Computed values

[B2GP-PLYP-D3(BJ)//ωB97X-D3(BJ)] gas-phase ion-pair formation e⁻ + SnMeCl3 → SnCl3⁻ + CH3⁺ + e⁻ (remark: not checked against measurements): thermodynamic threshold (T = 0 K) = 8.50 eV
[PBE0-D3(BJ)//ωB97X-D3(BJ)] electron-impact fragmentation of TiF(NH₂) gas into the positive ion TiF⁺ and the negative ion NH₂⁻ (remark: not checked against measurements): thermodynamic threshold (T = 0 K) = 10.37 eV
[PBE0-D3(BJ)//ωB97X-D3(BJ)] gas-phase dissociative electron attachment e⁻ + GaMe(NiPr2) → Ga(NiPr2) + CH3⁻ (remark: not checked against measurements): thermodynamic threshold (T = 0 K) = 1.14 eV
[ωB97M-V//ωB97X-D3(BJ)] the gas-phase ion-pair formation e⁻ + CClBr → CBr⁺ + Cl⁻ + e⁻ (remark: not checked against measurements): thermodynamic threshold (T = 0 K) = 8.53 eV
[B2GP-PLYP-D3(BJ)//ωB97X-D3(BJ)] gas-phase ion-pair formation e⁻ + B(NMe2)2 → B(NMe2)⁺ + NMe2⁻ + e⁻ (remark: not checked against measurements): thermodynamic threshold (T = 0 K) = 11.07 eV
[CCSD(T)//ωB97X-D3(BJ)] electron-impact ion-pair formation from gas-phase HfCl₃(OH) giving HfCl₂(OH)⁺ and Cl⁻ (remark: not checked against measurements): thermodynamic threshold (T = 0 K) = 9.09 eV
[CCSD(T)//ωB97X-D3(BJ)] gas-phase electron-impact dissociative ionization e + Ca(OH)₂ → Ca(OH)⁺ + OH + 2e (remark: not checked against measurements): thermodynamic threshold (T = 0 K) = 10.26 eV
[PBE0-D3(BJ)//ωB97X-D3(BJ)] gas-phase ion-pair formation e⁻ + SeHPh → SeH⁻ + Ph⁺ + e⁻ (remark: not checked against measurements): thermodynamic threshold (T = 0 K) = 9.31 eV